Formula & Symmetry & Case & Functional & Remark & Result \\
\hline
cubic F6HfNi & No. 225 & - & B3LYP & - & net magnetic moment μ 0.25 μB per atom \\
Bi2GeTe4 & - & two-dimensional (2D) nanosheet & DFT-LDA & doubtful & VBM depth below vacuum 4.86 eV \\
rhombohedral HO3Ta & No. 167 & - & PET-OMat-S (machine-learned potential) & - & atomic volume 9.1 Å³ per atom \\
rhombohedral KNaNbO6Ta & No. 146 & - & DFT (PBE) & - & calculated band gap 4.08 eV \\